Computed values

compound & symmetry & case & functional & remark & result \\
\hline
intermetallic Mn$_{2}$AuZn & #123 & - & r²SCAN & - & density of electronic states g(E) within roughly 0.4 eV on either side of the Fermi level 0.438 states/eV per atom; highest spin magnetic moment among all atomic sites 3.922 μB \\
Cr$_{2}$OSe & #115 & in the ferromagnetic phase & LDA & doubtful & density of electronic states g(E) within roughly 0.4 eV on either side of the Fermi level 0.740 states/eV per atom \\
Ti$_{2}$Sn$_{2}$S$_{5}$Te$_{3}$ & #6 & biaxial ε$_{∥}$ = -1.2%, (001) plane & PBE+D3(BJ) & - & density of electronic states g(E) within roughly 0.4 eV on either side of the Fermi level 0.366 states/eV per atom; strain energy E$_{s}$ 2.718 meV/atom; half-trace of the in-plane stress tensor (compression negative) -1.450 GPa \\
δ3-MoN & - & - & LDA & - & density of electronic states g(E) within roughly 0.4 eV on either side of the Fermi level 0.402 states/eV per atom \\